Simulation summary

surface-hydroxylated m-ZrO$_{2}$(001) (7.5 OH_br/nm²), surface Zr atom (bonded to 6 O, and to O of the adsorbate; 1.1 Å below the adsorbate-free surface's top heavy atom) beside reacted acetylacetone (enol) (split into C5H7O2 (on Zr) and H (on O)), adsorbed at an areal density of 0.93/nm² / r²SCAN on r²SCAN+rVV10 geometries (remark: other products may be lower) / ground-state Bader charge of Zr: 2.70 e / Zr Bader charge (core-hole state, incl. hole charge): 2.74 e
AlN, oxygen substituting for nitrogen next to zirconium substituting for aluminum, charge -2, atom: Zr with 1 O at 2.10 Å and 4 N at 2.14 to 2.94 Å, part of the defect / r2SCAN meta-GGA / ground-state Bader charge of Zr: 1.33 e